Calculated properties

According to r²SCAN, an Au-for-Ni substitution (Au$_{\mathrm{Ni}}$) in FeNiAl$_2$ (#123) (1-in-8 replacement) has a substitutional energy of 0.80 eV.
According to BEEF-vdW, a Na-for-Ca substitution (Na$_{\mathrm{Ca}}$) (next to 3 Ag, 6 P and 3 Zn) in Ca$_3$Ag$_2$Zn$_2$P$_4$ (#164) (1-in-9 replacement) has a substitutional energy of 1.39 eV.
At the r²SCAN+rVV10 level, an As-for-Si substitution (As$_{\mathrm{Si}}$) (site 1 of 3) in Ru$_6$ZnSi$_5$ (#12) (1-in-10 replacement) shows a substitutional energy of 1.50 eV.
According to GGA-PBEsol, a Sb-for-Si substitution (Sb$_{\mathrm{Si}}$) (4-fold site) in La$_2$Pd$_4$AgSi$_3$ (#115) (1-in-12 replacement) has a substitutional energy of -0.53 eV.
According to GGA-PBEsol, Hf substituting for Sc in Sc3MoO6 (R-3) (1 in 12) has a substitutional energy of 1.26 eV.
According to PET-OMat-S (machine-learned potential), Cd substituting for Sb (4-fold site) in Sr2Pd4PSb3 (P-4m2) (1 in 12) has a substitutional energy of 0.63 eV.
According to r²SCAN+SOC, a Sb-for-S substitution (Sb$_{\mathrm{S}}$) (4-fold site) in MgTa$_2$S$_4$ (#44) (1-in-20 replacement) (remark: doubtful: it includes the strain energy of another functional's geometry) has a substitutional energy of 3.19 eV.
According to GGA-PBEsol, Ru substituting for Sc in AlB2-type ScB2 (P6/mmm) (1 in 8) has a substitutional energy of 1.03 eV.